We ran hybrid DFT (HSE06) on hydrogen interstitial (H_i) in amorphous In-Ga oxide with In:Ga = 3:1 (remark: a learned potential made the glass; not checked against measurements) and found that its std. dev. over sites of the lowest single-hop barrier for the proton to move to another O, charge +1 is 0.22 eV.
We ran transition-state theory on r2SCAN+rVV10 on the reaction WCl5 → WCl4* + Cl* at a full inhibitor layer of aniline (bound by aniline → C6H6N* + ½ H2; 4.5 per nm²), less one molecule per cell, on clean TiN (100) facet (1.78 nm² surface unit cell, gas-phase pressure of 10 Pa) (remark: not checked against measurements; from a constrained structure, not a true saddle; the adsorbed precursor is ionized, so this holds only at about one per cell; with estimated vibrations) and found that its log10 of net reaction events per site per second at 250 °C, disregarding competing reactions is 4.1, its log10 of net reaction events per site per second at 400 °C, disregarding competing reactions is 4.0 and its log10 of net reaction events per site per second at 550 °C, disregarding competing reactions is 4.0.
When the gas-phase protolysis CoCp(CO)2 + N2H4 → Co(NH2NH)(CO)2 + CpH is calculated with transition-state theory with Eckart tunneling on ωB97M-V//ωB97X-D3(BJ) (remark: this method missed its lab check on rates), the log10 k at 100 °C (high-pressure limit, k in cm³ molecule⁻¹ s⁻¹) is -36.4, the log10 k at 200 °C (high-pressure limit, k in cm³ molecule⁻¹ s⁻¹) is -31.9, the log10 k at 300 °C (high-pressure limit, k in cm³ molecule⁻¹ s⁻¹) is -28.9 and the log10 k at 400 °C (high-pressure limit, k in cm³ molecule⁻¹ s⁻¹) is -26.7.
When rock salt Al0.67Sc0.33N with Ca on 18.8% of the cation sites and compensating vacancies on 6.25% of the N sites (stress-free, one quasi-random Al23Sc16Ca9N45 cell) is calculated with DFT (LDA) (remark: not checked against measurements), the lattice constant a is 4.391 Å.
When the O + Na system (two neutral atoms in free space) (lowest potential curve found, separated-atom asymptote set to zero) is calculated with scalar-relativistic MP2 (remark: not checked against measurements), the interaction energy at a separation of 1.4 Å is 1.401 eV, the interaction energy at a separation of 1.5 Å is -0.353 eV and the interaction energy at a separation of 1.6 Å is -1.417 eV.
When pseudomorphic V on Ta(100) is calculated with r2SCAN+rVV10, the biaxial coherency strain relative to the film's own unstrained body-centered cubic (100) plane (positive in tension) is 10.7 %.
We ran RPBE on the Σ3 (111)[1-10] symmetric tilt CSL boundary in CsCl-type RhAl with Al substituted by Rh (boundary-plane supercell of 0.61 nm² containing one antisite atom) (remark: not checked against measurements; the fracture surfaces are metastable) and found that its Rice-Wang change in work of separation per antisite atom, with the antisite atom left at its as-cleaved site (negative = embrittling) is 0.14 eV.
When a Ga atom (bonded to 4 O at 1.79 to 1.95 Å; 2.2 Å from the defect's centre; 0.4 Å into the amorphous InGa3Zn2O8 from the interface) at an O vacancy with added 2 H (charge +4; 1.1 Å into the amorphous Al2O3 from the interface) in a stack of amorphous InGa3Zn2O8 with an amorphous Al2O3 overlayer is calculated with r2SCAN ΔSCF on HSE06 geometries (remark: atoms' shifts narrowly missed their lab check; one small model of the interface; includes a wider rearrangement of the stack; atoms move off their sites; the passivant doesn't stay bonded at the defect), the ΔBE(Ga 2p) vs. the interior mean of defect-free amorphous InGa3Zn2O8 is 1.09 eV.
When Si-N bond breaking in silicon nitride (modeled by the cluster Si(NH2)3-NH2) by an aqueous HF/HOAc etchant (extra explicit H2O: 3, etchant: 1 mol/L, preassociated, mechanism: associative) is calculated with LC-ωPBE-D3(BJ)/SMD//B3LYP-D4 (remark: this method missed its lab check), the complexation free energy at 25 °C (reactant complex minus separated reactants) is -19.9 kJ mol⁻¹, the free energy of the Si–F bond-forming transition state TS1 relative to the isolated reactants at 25 °C is -4.4 kJ mol⁻¹, the free energy of intermediate 1 (adduct) at 25 °C with respect to the separated reactants is -55.3 kJ mol⁻¹, the ΔG(IM2) relative to isolated reactants (adduct, T = 25 °C) is -79.9 kJ mol⁻¹, the G(INT3, adduct) − G(separated reactants) at 25 °C is -45.9 kJ mol⁻¹ and the Gibbs free energy of the fourth intermediate (adduct) relative to the separated reactants at 25 °C is -65.0 kJ mol⁻¹.
We ran DFT (r2SCAN) on the tetragonal (P42/nmc) phase of HfO2 doped with Ca on 3.12% of cation sites, with 1.56% of the O sites vacant for charge compensation (zero external stress, random alloy modelled by one Hf31CaO63 SQS) (remark: not checked against measurements; the tetragonal cell is distorted, and is tetragonal only on average; the atoms moved further after the cell was relaxed, which leaves some stress) and found that its pseudocubic lattice parameter, shortest axis is 5.074 Å, its intermediate pseudocubic lattice parameter is 5.074 Å and its longest edge of the pseudocubic cell is 5.190 Å.
We ran HSE06 on r2SCAN geometries on an O atom (bonded to 1 In, 1 Ga and 2 Zn; 3.38 Å from the defect) at interstitial H (charge -1; as H on metal; nearest metals Zn at 1.6 Å, In at 2.0 Å, Zn at 3.2 Å, Zn at 3.3 Å and In at 3.7 Å) in amorphous InGaZnO4 of low density (5.53 g/cm³) (remark: such values missed their lab check; a learned potential made the glass; usually not the lowest form at this charge) and found that its ¹⁷O C_Q is -2.35 MHz.
When Cl2 on the chlorinated rutile TiO2(110) surface carrying 2.6 terminal and 2.6 bridging Cl atoms per nm² (non-dissociative adsorption, θ = 0.87 nm⁻²) is calculated with r2SCAN+rVV10, the surface deformation energy is 0.18 eV, the adsorbate deformation energy is 0.06 eV, the interaction energy of the strained adsorbate and surface in the distortion/interaction analysis is -1.10 eV, the change in nonlocal dispersion energy on adsorption is -0.35 eV, the adsorption ΔZPE is 0.03 eV and the highest harmonic wavenumber of the adsorbate is 408 cm⁻¹.
We ran r2SCAN+rVV10 with HSE06 band edges + a polaron self-interaction correction on a Ta-for-Hf substitution in 1T-hafnium disulfide (remark: a charge may not be stable; this method missed its lab check on levels) and found that its E_ZPL (hole capture, initial charge 0) is 1.39 eV, its relaxation energy for hole capture in charge state 0 is 0.28 eV, its average phonon energy for hole capture in charge state 0 is 32 meV, its lower bound on the Huang–Rhys factor S for hole capture in charge state 0 is 8.6, its classical nonradiative hole-trapping barrier (defect charge 0 before capture) is 1.10 eV and its emission FWHM at 300 K for hole capture in charge state 0 is 0.30 eV.
We ran PBE0-D3(BJ)//ωB97X-D3(BJ) on the bimolecular gas-phase exchange ZrF4 + SiH2Cl2 → ZrClF3 + SiH2ClF (remark: not checked against measurements) and found that its enthalpy change from reactants to products at 298 K is -18.6 kJ mol⁻¹.
When the reaction Mo(PhEt)2 → Mo(PhEt)* + PhEt* (Mo(PhEt)2 = bis(ethylbenzene)molybdenum) on bare Pt(111) (1.07 nm² cell, gas at 10 Pa) is calculated with transition-state theory on optB88-vdW//r2SCAN+rVV10 (remark: r2SCAN+rVV10 missed its lab check on sticking probabilities; crowded by its periodic images; from a constrained structure, not a true saddle; its electronic state is in doubt; the adsorbed molecule has a nearly broken bond; with estimated vibrations), the Arrhenius activation energy of the reaction from the adsorbed state at 250 °C is 0.48 eV and the log k (base 10, k in s⁻¹) for the surface reaction from the adsorbed state at 250 °C is 10.8.
When hydrolysis of the Ge–Si bond in the SiGe cluster model Ge(GeH3)(SiH3)(OH)-SiH3 by H2O in aqueous solution (model with 3 extra explicit waters, reacting directly in pure water without forming an adduct) is calculated with ωB97M-V/C-PCM//B3LYP-D4 (remark: this method missed its lab check; the change with temperature is unreliable; ωB97M-V's barriers for Ge and SiGe are far above those from measured etch rates), the log10 of the reaction rate per bond in 1/s from the Eyring equation for pure water at 80 °C is -13.6 and the log10 of the reaction rate per bond in 1/s from the Eyring equation for pure water at 160 °C is -10.2.